Simulation summary

Q: What does r2SCAN shifted to the HSE06 gap give for Cr1 S3 Sc1 [R-3, No. 148]?
A: The refractive index at 589 nm (across c) is 3.79 and the refractive index at 589 nm (along c) is 3.80.

Q: What does r2SCAN+rVV10 shifted to the HSE06 gap give for Tl2BaSn2S4 [C2/m]?
A: The refractive index at 589 nm (at 55° from c) is 2.66, the refractive index at 589 nm (at 28° from a) is 3.11 and the refractive index at 589 nm (along b) is 3.76.

Task: estimate the r2SCAN shifted to the HSE06 gap result for Cd1 F6 In1 Na1 [P4_2nm, No. 102].
Answer: refractive index at 589 nm (across c) 1.46 and refractive index at 589 nm (along c) 1.48

Q: What does r2SCAN shifted to the HSE06 gap give for O8 Pb3 Sr2 [C2/m, No. 12]?
A: The refractive index at 589 nm (nearly perpendicular to the bc plane) is 2.10, the refractive index at 589 nm (at 5° from c) is 2.14 and the refractive index at 589 nm (along b) is 2.15.